Calculated properties

r²SCAN predicts that ScPtSi3 (scandium platinum silicide) (No. 65) has an average volume of scandium atoms by Bader partitioning of 11.6 Å³, an average volume of platinum atoms by Bader partitioning of 26.5 Å³ and an average volume of silicon atoms by Bader partitioning of 15.4 Å³.
r2SCAN+rVV10 gives Tl3La2MnS6 (thallium lanthanum manganese sulfide) (No. 12) a heat of formation of -1.35 eV per atom.
r²SCAN gives intermetallic SrMgAl (No. 12) a N_4d(E_F) of Sr in states/(eV·Sr atom) of 0.69 and a N_3p(E_F) of Al in states/(eV·Al atom) of 0.81.
r²SCAN predicts that Mg3Ag4Ge (I4/mmm) has a closest Ag–Ge contact distance of 2.86 Å and a closest Mg–Ag contact distance of 2.86 Å.